According to DFT-r2SCAN, monoclinic Ba5PdAu [C2/c] has a Fermi-level density of states of 0.53 per eV per atom.
According to r²SCAN+rVV10, monoclinic Li2GeAt4 [C2/m] has an electron effective mass for density of states calculations of 0.27 m₀, an effective conduction band density of states (300 K) of 3.4e+18 cm^-3, an energy separation to the next conduction band of 0.88 eV, an effective mass of holes of 0.82 m₀, a density-of-states mass md* for holes of 1.4 m₀ and a Nv at room temperature of 4.3e+19 cm^-3.
At the DFT-r2SCAN level, hexagonal RuAl5 [P-62m] shows an E_form of -0.3 eV/atom.
At the r²SCAN + SOC level, monoclinic AgPS3 [C2/m] shows a spin splitting of the valence band of 0.00 meV, a coefficient α of the SOC-induced valence-band spin splitting of 0.00 eV Å, a conduction-electron spin splitting of 0.00 meV and a SOC-induced spin-splitting parameter α (conduction band) of 0.00 eV Å.